Q: What does PBE give for TaW2N3 (P-3m1) (on the lattice of TaNb2N3)?
A: The computed energy band gap is 0.00 eV.

Task: estimate the HSE06 result for orthorhombic C2 Li3 Sn1 (No. 44).
Answer: computed minimum direct energy gap 1.363 eV

Task: estimate the PBEsol result for cubic Ge1 Pt1 Zr1 (No. 216).
Answer: elastic stiffness c44 78.68 GPa, Poisson's ratio from the Hill-averaged bulk and shear moduli 0.319, v_L (polycrystal) 4.858 km/s, shear sound speed (polycrystalline) 2.504 km/s and Debye temperature (elastic) 311.6 K

Q: What does PBE give for trigonal Ca1 Pb2 Sb2 (No. 164) (remark: doubtful: it includes the strain energy of another functional's geometry)?
A: The formation energy per atom is -0.28 eV atom⁻¹.